Calculated properties

compound, case, method, remark, defect formation energy at the valence band maximum (q = 0) [eV], defect formation energy at the valence band maximum (q = -1) [eV], formation energy ΔEf with the Fermi level at the center of the bandgap [eV]
B3 AlP, "P-site N, under the most favourable growth conditions for the dopant, Δμ_N = -1.76 eV and Δμ_P = 0 eV relative to the elemental phases", r2SCAN with HSE06 band edges, not checked against measurements, 1.79, 4.54, 1.79